Formula; Symmetry; Case; Functional; Remark; Theoretical band-gap energy [eV]; experimental value
ordered Sr0.5Ca0.5Pt3In2; P6/mmm; -; hybrid DFT (HSE06); -; 0.00; -
IrPtAg2Al4; P4mm; uniaxially strained by +3% along [100], zero transverse strain; DFT (LDA); -; 0.00; -
Ga2SiGeO6; P31m; -; hybrid DFT (HSE06); -; 4.64; -
C26H10N4; P-1; at a pressure of 6 GPa; r2SCAN+rVV10; doubtful: the cell isn't fully relaxed; 0.40; -
La8As4Sb3P; I4/mmm; +4.5% uniaxial strain along [001], other dimensions held; hybrid DFT (HSE06); -; 0.00; -
Ba2FeF6; I4/mmm; non-spin-polarized; hybrid DFT (HSE06); -; 4.04; -
CdZn2Bi2; P-3m1; -; hybrid DFT (HSE06); -; 0.00; -
Fe5CoZn2; Pbam; -; BEEF-vdW; -; 0.00; -
Zr3TaC2N2; R-3m; -1% biaxial strain in the (0001) plane; DFT (r2SCAN); -; 0.00; -
LiIn2S3I; Cm; at the lattice parameters of LiIn2Se3I; HSE12s; -; 2.31; -
Mo4N3; C2/m; -; DFT (r2SCAN); -; 0.00; -
FePd2Co5; I4/mmm; at a pressure of 1.5 GPa; DFT-PBEsol; -; 0.00; -
Zr2MnCu; Immm; -; optB88-vdW; -; 0.00; -
YSiO; R-3m; -; hybrid DFT (HSE06); -; 1.16; -
Au2Pb5; R-3m; at a pressure of 1.5 GPa; HISS+SOC; -; 0.00; -
NaO2Cl; Cmcm; -; hybrid DFT (HSE06); -; 4.31; -
A15 Ta3Sn; -; at a pressure of 2 GPa; hybrid DFT (HSE06); -; 0.00; Ta3Sn (A15, Pm-3n) at ambient pressure: band gap = 0 eV (a metal, no gap)
Li3PSe4 (lithium tetraselenophosphate); Pmn21; -; HISS; -; 3.34; -
SrAu2GeS2Se2; C2; -; HSE12s; doubtful: the cells may differ in a second way, such as a distortion that only some of them made, so their differences needn't come from the stated change; 1.93; -
Sc6TeO4; C2/m; -; HISS; -; 0.00; -
Cu3Ag; Pmm2; -; hybrid DFT (HSE06); -; 0.00; -
ordered Zr0.5Ti0.5SnSe; P4mm; -; HSEsol; -; 0.00; -
C6HF5O; Cc; -1% uniaxial deformation along [100]; PBEsol0; -; 4.98; -
CuTePSe; R3m; -; hybrid DFT (HSE06); -; 0.27; -
Ti4Te5S3; Cm; -; HISS+SOC; -; 0.00; -
YCuSTe; P21/c; +1.5% shear strain between [010] and [100]; DFT-PBEsol; -; 0.48; -
CuCoS2; P63/mmc; -; PBEsol+DMFT; -; 0.27; -
Ti4SnS6Se4; P3m1; at a pressure of 0.5 GPa; DFT (LDA); -; 0.00; -
CdO (cadmium oxide); Fm-3m; +1.6% (001) biaxial strain, out-of-plane dimension fixed; WC; -; 0.00; unstrained CdO (Fm-3m): optical gap = 2.3 eV
TaMoCo; I4mm; -; DFT-PBEsol; -; 0.00; -
CaIr2Ga2; P4/mbm; -; optB88-vdW; -; 0.00; -
Sr2FeMoSe6; Fm-3m; -; LDA (VWN); -; 0.00; -